{"formula": "D03 Fe3Ge", "case": "substitutional indium impurity at the iron site (In_Fe) (next to 4 Fe and 4 Ge), with 16.7% indium", "xc": "HSE06", "density of states within about 0.4 eV of the Fermi level [states/eV per atom]": 0.366, "spin polarisation near the Fermi level [%]": -29.73, "net spin moment of the cell [μB]": 14.88, "largest spin moment on one atom [μB]": 3.209}
{"formula": "CaGa4O7", "sg": "C2/c", "xc": "LDA", "theoretical widest gap near the Fermi level [eV]": 2.567, "theoretical gap between filled and empty levels [eV]": 2.567}
{"formula": "CdZn2Se3", "sg": "P21/m", "case": "sheet, 2 layers", "xc": "rVV10", "ionization energy [eV]": 5.93}
{"formula": "PtCuSr3O6", "sg": "C2/c", "xc": "PBEsol", "remark": "not the ground state", "largest spin moment on one atom [μB]": 0.556}
{"formula": "InCo8Zr3", "sg": "P3m1", "case": "substitutional iron impurity at the cobalt site (Fe_Co) (site 2 of 4), 1 in every 24 substituted", "xc": "PBEsol", "density of states within about 0.4 eV of the Fermi level [states/eV per atom]": 1.276, "spin polarisation near the Fermi level [%]": -21.99, "net spin moment of the cell [μB]": 13.2, "largest spin moment on one atom [μB]": 1.673}
{"formula": "Bi2SnBa2", "sg": "Immm", "xc": "r2SCAN", "volume [Å³ per atom]": 38.5}
{"formula": "(100)-oriented Au2BaP4 surface", "sg": "Fddd", "case": "slab thickness = 4.9 Å", "xc": "PBEsol", "surface energy [J/m²]": 0.79}
{"formula": "SnAg2", "sg": "C2/m", "case": "substitutional arsenic impurity at the tin site (As_Sn), 1 in every 12 substituted", "xc": "r2SCAN+D3(BJ)-ATM", "substitution energy [eV]": 0.16}
{"formula": "(110)-oriented InSb surface", "sg": "P4_2/mnm", "case": "slab thickness = 8.4 Å", "xc": "PET-OMAD-S (machine-learned potential)", "surface energy [J/m²]": 0.85}
{"formula": "TiTa3Mg4N8", "sg": "R-3m", "case": "neutral vacancy on the tantalum sublattice (V_Ta), 32-atom simulation cell", "xc": "HSE06", "density of states within about 0.4 eV of the Fermi level [states/eV per atom]": 0.094}
{"formula": "ordered Ta0.25Nb0.75Fe3", "sg": "Im-3m", "xc": "OFR2", "magnetic moment [μB per atom]": 0.75}
{"formula": "rutile-type RuO2", "case": "substitutional bromine impurity at the oxygen site (Br_O), 1 in every 16 substituted", "xc": "HISS", "density of states within about 0.4 eV of the Fermi level [states/eV per atom]": 0.120}
{"formula": "Cu15In4", "sg": "P4/mmm", "case": "Pt substituting for Cu (site 2 of 6), 3.33% Pt", "xc": "r2SCAN", "lattice constant a [Å]": 3.843, "lattice constant c [Å]": 17.86, "mean distance from the doped site to its 12 nearest neighbours [Å]": 2.738, "change in volume per atom [%]": 0.654}
{"formula": "Al2NiPtCo4", "sg": "C2/m", "xc": "HSE06", "density of states within about 0.4 eV of the Fermi level [states/eV per atom]": 0.335, "spin polarisation near the Fermi level [%]": -22.06, "largest spin moment on one atom [μB]": 2.067}
{"formula": "Ga3RuTb", "sg": "Pm-3m", "case": "neutral oxygen in an interstitial position (O_i), 30-atom simulation cell", "xc": "r2SCAN", "density of states within about 0.4 eV of the Fermi level [states/eV per atom]": 0.469, "spin polarisation near the Fermi level [%]": -20.03, "net spin moment of the cell [μB]": 36.14, "largest spin moment on one atom [μB]": 5.881}
{"formula": "AlCu2Co", "sg": "R3m", "xc": "PBEsol", "volume [Å³ per atom]": 11.8}
{"formula": "(100)-oriented Sc5GeTe5 surface", "sg": "C2/m", "case": "slab thickness = 12.1 Å", "xc": "HISS", "remark": "doubtful: it includes the strain energy of another functional's geometry", "surface energy [J/m²]": 0.99}
{"formula": "RuLaGe3", "sg": "I4mm", "case": "substitutional silicon impurity at the germanium site (Si_Ge) (5-fold site), 1 in every 15 substituted", "xc": "PBEsol", "substitution energy [eV]": -0.08}
{"formula": "PtSe2", "sg": "R-3m", "case": "sheet, 1 layer", "xc": "MS-PBEl", "electron affinity [eV]": 4.08}
{"formula": "B2 MnNi", "sg": "Pm-3m", "xc": "r2SCAN", "density of states within about 0.4 eV of the Fermi level [states/eV per atom]": 0.491, "spin polarisation near the Fermi level [%]": -38.84, "largest spin moment on one atom [μB]": 3.860}
{"formula": "SiO2", "sg": "P1", "xc": "HSE06", "formation energy [eV per atom]": -2.94, "experimental value": "SiO2 (phase not stated): formation enthalpy = -910.9 kJ/mol (298.15 K, solid)"}
{"formula": "(11-20)-oriented Al2CuNi3Hf2 surface", "sg": "P3m1", "case": "slab thickness = 6.1 Å", "xc": "PBEsol", "surface energy [J/m²]": 2.26}
{"formula": "Ca3V2O8", "sg": "C2/m", "case": "Sn substituting for V, 1 in 8", "xc": "r2SCAN+D3(BJ)", "substitution energy [eV]": 7.12}
{"formula": "ZrS2Br2", "case": "substitutional antimony impurity at the sulfur site (Sb_S) (site 1 of 2) in a sheet, with 8.33% antimony", "xc": "HSE06", "theoretical widest gap near the Fermi level [eV]": 1.220, "theoretical gap between filled and empty levels [eV]": 1.220, "net spin moment of the cell [μB]": 1, "largest spin moment on one atom [μB]": 0.181}
{"formula": "LuPd2Si", "sg": "Pnma", "case": "(100) surface, 10.7 Å film", "xc": "r2SCAN", "surface energy [J/m²]": 1.83}
{"formula": "(10-10)-oriented Ga3As2Sb surface", "sg": "P31m", "case": "slab thickness = 12.3 Å", "xc": "r2SCAN", "electron affinity [eV]": 3.85}
{"formula": "GaPtV", "sg": "I4mm", "case": "neutral vacancy on the gallium sublattice (v_Ga), 27-atom simulation cell", "xc": "PBEsol", "density of states within about 0.4 eV of the Fermi level [states/eV per atom]": 0.601}
{"formula": "GaCdZn2Rh8Sc4", "sg": "I4/mmm", "xc": "PBEsol", "volume [Å³ per atom]": 14.9}
{"formula": "OsCsF6", "sg": "R-3m", "xc": "HSE06", "magnetic moment [μB per atom]": 0.38}
{"formula": "SnTiSr2O6", "sg": "Fm-3m", "xc": "LDA", "volume [Å³ per atom]": 12.2}
{"formula": "RhAl3S6", "sg": "R-3", "case": "(11-20) surface, 12.0 Å film", "xc": "HSE06", "surface energy [J/m²]": 0.66}
{"formula": "CrTaN", "sg": "P31m", "case": "substitutional sulfur impurity at the nitrogen site (S_N) (site 2 of 2), 1 in every 9 substituted", "xc": "BEEF-vdW", "density of states within about 0.4 eV of the Fermi level [states/eV per atom]": 0.745}